In the lab, AuSe (C2/m) shows a formation enthalpy of -9.008 kJ/mol. Within optB86b-vdW, β-gold monoselenide is found to have a formation enthalpy of 0.0 eV per atom.
When SrO2 (I4/mmm) is measured, the formation enthalpy is -633.4 kJ/mol (298 K). SrO2 (strontium dioxide) in I4/mmm, tetragonal was studied in r2SCAN+rVV10, where its formation enthalpy equals -2.2 eV per atom.